formula  space group  functional  remark  density [g/cm³]  experimental value
Ag2Rh2TiS6  C2/m  r²SCAN  elastically unstable  5.33  -
V₂U₃Li₂O₁₅  No. 141  r²SCAN  -  5.32  -
PdH6C4O4  P21/m  r2SCAN+rVV10  -  2.30  -
Fe₄ZrP₂  No. 136  r²SCAN  -  6.96  -
BaMoO4  C2/m  r²SCAN  -  4.39  BaMoO4 (tetragonal, I41/a): density 5.01 g/cm³ (298 K)
CuBiSF₂  No. 63  r²SCAN  -  6.43  -
SrBa₂TeO₆  No. 148  r²SCAN  -  6.12  -
NbRu  P4/mmm  r²SCAN  elastically unstable  10.2  -
HfInF₆  No. 225  r²SCAN  -  4.23  -
Pd₂CaBa₂  No. 71  r²SCAN  elastically unstable  5.36  -
C₁₁H₁₀O₅  No. 4  r2SCAN+rVV10  -  1.62  -
TaLaRa₂O₆  No. 12  r²SCAN  -  8.60  -
AgBaGe₂  No. 63  r²SCAN  -  6.47  -
Sn₄Zn₃PdSr₂  No. 115  r²SCAN  -  6.58  -
Ba2BiAt  R-3m  r2SCAN+rVV10  -  6.06  -
Au₂La₂Ca  No. 127  r²SCAN  elastically unstable  8.16  -